Simulation summary

KPaP2 (R-3m)
functional: HSEsol
ΔH_f: -1.0 eV atom⁻¹

V3RuSi8 (P4/mmm)
functional: LDA
net spin moment: 0.0 μB/atom

Sr2SnSe4(010) surface (Ama2)
functional: r2SCAN+rVV10
E_surf: 0.5 J/m2

Tl2Zn3S4 (C222)
functional: r²SCAN
mass density: 5.93 g/cm^3
cohesive energy (E_coh): 2.95 eV atom⁻¹

Sn(SeO4)2 (P-3)
functional: r2SCAN+rVV10
shear modulus: 27 GPa
modulus of elasticity: 66 GPa

Ta2Nb3V2B4C4 (Immm)
functional: r²SCAN
ΔH_f: -0.8 eV atom⁻¹

HfRhAs(10-10) surface (P6_3mc)
functional: r²SCAN
workfunction: 4.5 eV

Ni4TiGeRe4Te2O28 (P312)
functional: r²SCAN
V/N: 13 Å^3/atom